Calculated properties

| Crystal | Symmetry | Case | Functional | Remark | Result |
|---|---|---|---|---|---|
| BaCaAs<sub>2</sub> | P-6m2 | - | DFT (LDA) | - | shear modulus (Hill average) 25.96 GPa; Young's modulus (Hill average) 65.80 GPa; elastic constant C11 79.03 GPa; elastic constant C12 37.53 GPa; elastic constant C13 27.81 GPa; elastic constant C33 80.00 GPa |
| PtGe2 | Pnnm | +2% biaxial strain in the (001) plane | TASK | - | density of states within about 0.2 eV of the Fermi level 0.329 states/eV per atom |
| Ta<sub>2</sub>Mo<sub>2</sub>S<sub>7</sub>Se | P3m1 | - | r²SCAN+D3(BJ) | without LO-TO splitting | highest zone-center phonon frequency 455 cm-1 |
| CdAlAsS | R3m | - | AK13 | - | mean electronic relative permittivity 5.982; long-wavelength refractive index (mean over directions) 2.446 |
| Hf<sub>4</sub>IrAu | P4/mmm | - | DFT-r2SCAN | - | lowest optical phonon at the zone centre (negative if imaginary) 63.88 cm⁻¹ |
| In<sub>7</sub>NP<sub>3</sub>As<sub>3</sub> | R3m | - | WC | doubtful: it includes the strain energy of another functional's geometry | formation energy -0.1 eV/atom |
| Cd5SSe3Te | R3m | +1.2% uniaxial strain along [11-20] | PET-MAD-S 1.6 (machine-learned potential) | - | energy relative to the unstrained cell 0.547 meV/atom; uniaxial stress, positive in tension 0.510 GPa |
| Rh<sub>5</sub>Zn | P4/mmm | - | DFT-r2SCAN | - | lattice constant a 2.707 Å; lattice constant c 11.17 Å; density 11.77 g/cm³; mean distance to the nearest neighbour 2.662 Å; mean distance from Zn to its 12 nearest neighbours 2.668 Å |
| Cd<sub>2</sub>Hg<sub>4</sub>Se<sub>3</sub>S<sub>3</sub> | P1 | - | DFT-HSE06 | - | theoretical band gap 0.7 eV |
| ZnWO<sub>4</sub> | P2/c | under uniaxial strain of -2.4% in the [001] direction | GW (G0W0@HSE06) | - | theoretical band gap 4.9 eV |
| HfZr3Au2 | P4mm | - | DFT-r2SCAN | - | resistivity times mean free path, ρλ (along c) 25.29 10⁻¹⁶ Ω m² |
| VNiGa | I4mm | - | HSE03 | - | volume 12 Å³/atom |